{"formula": "In-Ga-Zn oxide (amorphous, 2:1:3 metal atomic ratio)", "case": "O atom (bonded to 3 In and 1 Zn; 2.69 Å from the defect) at an O vacancy holding two H (charge +2; as one H on metal and a hydroxyl; the missing O was bonded to 4 In; nearest metals In at 2.2 Å, In at 2.2 Å, In at 2.5 Å, Zn at 3.0 Å and In at 3.1 Å)", "xc": "r²SCAN", "remark": "such values missed their lab check; a learned potential made the glass; includes a lasting rearrangement of the glass", "quadrupole coupling C_Q of ¹⁷O [MHz]": -1.79, "field-gradient asymmetry η": 0.79}
{"formula": "gas-phase dissociative electron attachment e⁻ + Cu(Me-amd)2 → Cu(Me-amd)⁻ (rearranged) + Me-amd", "case": "Me-amd: N,N'-dimethylacetamidinato", "xc": "r2SCAN-D4//ωB97X-D3(BJ)", "remark": "not checked against measurements", "thermochemical threshold energy at 0 K [eV]": 1.95}
{"formula": "In-Ga-Zn oxide (amorphous, 1:3:6 metal atomic ratio)", "case": "O atom (neighbours Zn at 1.94 Å (which has 3 O), Ga at 1.94 Å (4 O), Ga at 1.97 Å (4 O), Zn at 2.37 Å (4 O); 2.0 Å from the defect) at an O vacancy (charge +2; the missing O was bonded to 2 Ga and 1 Zn; nearest metals Ga at 1.6 Å, Ga at 2.0 Å, Zn at 2.4 Å, Ga at 3.3 Å and Zn at 3.3 Å), broadening = 1 eV, energy calibrated to expt. ZnO peak", "xc": "r2SCAN with a full core hole", "remark": "such values missed their lab check; a learned potential made the glass; includes a lasting rearrangement of the glass", "onset of the O K-edge absorption (where the cross-section reaches 0.25 Mb) [eV]": 532.45, "centroid of the O K-edge absorption (over 528 to 548 eV) [eV]": 538.13, "peak energy of the O K-edge absorption (1st of 2 peaks) [eV]": 534.0, "peak energy of the O K-edge absorption (2nd of 2 peaks) [eV]": 537.4}
{"formula": "SiO2-covered Si(001) (model #4)", "case": "Si atom (bonded to 4 O at 1.60 to 1.65 Å; 1.7 Å from the defect's centre; 8.0 Å into the amorphous SiO2 from the other interface) at an O dangling bond (backed by one Si) (charge 0; spin moment 1 μB; 7.4 Å into the amorphous SiO2 from the interface) in a stack", "xc": "HSE", "remark": "one small model of the interface; an unsure alignment", "intrinsic-atomic-orbital (IAO) charge of Si (ground state) [e]": 1.83}
{"formula": "amorphous oxide of In and Ga in the atomic ratio 3:1", "case": "H atom (neighbours Ga at 1.56 Å (which has 3 O), In at 2.33 Å (5 O); nearest O at 2.52 and 2.66 Å) at an O vacancy holding one H (charge +1; as H on metal; the missing O was bonded to 2 In and 2 Ga; nearest metals Ga at 1.9 Å, In at 2.3 Å, Ga at 2.4 Å, In at 2.5 Å and Ga at 3.4 Å)", "xc": "r²SCAN", "remark": "such values missed their lab check, which had only other elements; a learned potential made the glass; the structure isn't a minimum in HSE06; includes a lasting rearrangement of the glass", "quadrupole coupling C_Q of ²H [MHz]": 0.082, "field-gradient asymmetry η": 0.08}
{"formula": "cubic AsGa", "case": "N(As)–Te(As) center, charge +1, atom: Te with 4 Ga at 2.67 to 2.74 Å, part of the defect", "xc": "HSE06 ΔSCF on r2SCAN geometries", "remark": "such values missed their lab check, which had only other elements; one k-point can split like atoms by about 0.3 eV", "core-level Te 3d binding-energy shift (relative to Te on As's site at charge +1) [eV]": -0.05}
{"formula": "SiH3CH3* → CH3* + SiH3* on silicon-terminated tetragonal WSi2(112) with 8.0 preadsorbed Cl/nm²", "case": "slab cell with a surface area of 1.24 nm²", "xc": "harmonic transition-state theory on optB88-vdW//rev-vdW-DF2", "remark": "the same calculation in rev-vdW-DF2 missed its lab check on clean surfaces' barriers; the surface itself rearranges; the layer rearranges into a lower form than its reference; the layer has a lower arrangement that the search missed; counts from the reactant's rearranged layer; the top may be too high, as its layer is in a higher form than the reactant's; may include a further rebuilding of the surface; only an estimate, as no saddle converged", "log10 of the forward rate constant in s⁻¹ (200 °C)": -23.6, "log10 of the forward rate constant in s⁻¹ (300 °C)": -17.7, "log10 of the forward rate constant in s⁻¹ (400 °C)": -13.6}
{"formula": "HfCp2Cl adsorbed on Si-terminated HfSi(210) (axes b < c < a)", "xc": "rev-vdW-DF2", "net Bader charge on the adsorbate [e]": -0.19, "work function change on adsorption (one adsorbate per 2.14 nm²) [eV]": -0.48, "highest harmonic wavenumber of the adsorbate [cm-1]": 3151}